First-principles data

La6MgRu2 in C2/m was studied in r2SCAN, where its nearest-neighbour La–Ru distance equals 2.41 angstrom, its minimum La–La interatomic distance equals 2.98 angstrom and its nearest-neighbour La–Mg distance equals 3.31 angstrom.

Within r2SCAN, BaIrPtGe2 in I-4m2 is found to have a nearest-neighbour Ir–Ge distance of 2.48 angstrom, a nearest-neighbour Pt–Ge distance of 2.48 angstrom and a nearest-neighbour Ba–Ge distance of 3.46 angstrom.

Sr4CoIr3O12 in P-1 was studied in r2SCAN+U, where its nearest-neighbour Ir–O distance equals 1.92 angstrom, its nearest-neighbour Co–O distance equals 2.03 angstrom and its nearest-neighbour Sr–O distance equals 2.45 angstrom.

Within r2SCAN, Ba2PdAu4Ge3 in No. 115 is found to have a nearest-neighbour Au–Ge distance of 2.59 angstrom, a nearest-neighbour Pd–Au distance of 2.70 angstrom and a nearest-neighbour Ba–Pd distance of 3.46 angstrom.